| formula | space group | theory | result |
|---|---|---|---|
| CaScMgPt2 | I-4m2 | r2SCAN | reflectance (450 nm) 40 %; reflectance (550 nm) 44 %; reflectance (633 nm) 44 %; reflectance (650 nm) 46 % |
| In₄As₃P | Pmm2 | r²SCAN+rVV10 shifted to the HSE06 gap | refractive index at 589 nm (along a) 3.73; refractive index at 589 nm (along b) 3.73; refractive index at 589 nm (along c) 3.72 |
| Ag₁₂Zn₃Ga | P4/mmm | r2SCAN | mean interband ε2 from 800 to 2500 nm 25 |
| Na2NiRh2S6 | C2/m | r2SCAN | electron effective mass 1.20 electron masses |